Computed values

Ga2O3(010) (β phase, bare surface), reaction Ga(dmae)3* + 3 H* (on O) → Ga vacancy holding 3 H + Ga(dmae)3(g) (dmae = 2-dimethylaminoethoxide) at a top Ga atom (originally bonded to 3 O), lateral cell area of 1.37 nm²
functional: ωB97M-V//r2SCAN+rVV10
remark: not checked against measurements; a state may be metastable; crowded by its periodic images; the surface is metastable, as it has a lower form
E_des of the etch product: 5.51 eV

sixfold-coordinated site on GaF3(01-12), reaction Ga(NMe2)2* + F* → Ga vacancy + GaF(NMe2)2(g) at a top Ga atom (originally bonded to 6 F), lateral cell area of 2.01 nm²
functional: r2SCAN+rVV10
remark: not checked against measurements; a state may be metastable
E_des of the etch product: 4.83 eV

(111) CdF2, reaction CdI* + F* → Cd vacancy + CdFI(g) at a top Cd atom (originally bonded to 7 F), lateral cell area of 1.50 nm²
functional: RPBE//r2SCAN+rVV10
remark: not checked against measurements
E_des of the etch product: 2.07 eV

(001) SnF4, reaction Sn(dmae)3* + F* → Sn vacancy + SnF(dmae)3(g) (dmae = 2-dimethylaminoethoxide) at a top Sn atom (originally bonded to 6 F), lateral cell area of 1.65 nm²
functional: r2SCAN+rVV10
remark: not checked against measurements; a state may be metastable; crowded by its periodic images
E_des of the etch product: 5.55 eV

(0001) LaF3, reaction La(NH2)* + 2 F* → La vacancy + LaF2(NH2)(g) at a top La atom (originally bonded to 9 F), lateral cell area of 1.33 nm²
functional: rev-vdW-DF2//r2SCAN+rVV10
remark: not checked against measurements
E_des of the etch product: 5.37 eV

amorphous ZrF4, reaction Zr(OCH3)4* → Zr vacancy + Zr(OCH3)4(g) at a top Zr atom (originally bonded to 6 F), lateral cell area of 1.39 nm²
functional: RPBE//r2SCAN+rVV10
remark: not checked against measurements; a state may be metastable; one site of one small amorphous model
E_des of the etch product: 0.86 eV

CoCl2(10-14) + 1 CoCl2 unit, reaction CoH* + Cl* → CoHCl(g) at the added Co atom (originally bonded to 4 Cl), lateral cell area of 1.49 nm²
functional: RPBE//r2SCAN+rVV10
remark: not checked against measurements; a structure isn't fully relaxed; its electronic state is in doubt
E_des of the etch product: 1.08 eV

CuI(110), reaction Cu(PMe3)2* + I* → Cu vacancy + CuI(PMe3)2(g) at a top Cu atom (originally bonded to 3 I), 1.52 nm² cell
functional: r2SCAN+rVV10
remark: not checked against measurements; includes a rearrangement of the surface; the vacancy's form may be peculiar to r2SCAN+rVV10
E_des of the etch product: 2.70 eV